Simulation summary

- amorphous SiO2 with 4.1 OH per nm², band of the bend of OH bonded to Si (mixed with the motion of the slab's own bonds; the 3rd highest in wavenumber of 3 such; one mode per cell) at the reacting site before the step O-H* + Si(nPr)(OMe)3 → O-Si(OMe)3* + C3H8, 1.5 nm² cell: GGA-PBEsol (remark: not checked against measurements; one small patch, and a learned potential made the glass; less sure, as it couples to atoms that were held; rough, from few k-points) infrared band strength per cell, summed over the two in-plane axes 360 km/mol
- H-terminated Si(110) (apart from the reaction site), band of the bend of SiH bonded to three Si (the lower in wavenumber of 2 such; one mode per cell) at the reacting site after the step Si2H6(g) → SiH3* + SiH3* (at two bonded surface atoms (bare Si and bare Ge)), 1.3 nm² cell: rev-vdW-DF2 (remark: not checked against measurements; the product may have lower forms) IR band intensity per simulation cell (electric field along the surface normal) 0.6 km/mol